With r2SCAN, we obtain for Au$_{2}$CuGe in P4/mmm an average Bader volume per Au atom of 19.3 Å3, an average Bader volume per Cu atom of 11.6 Å3 and an average Bader volume per Ge atom of 14.8 Å3.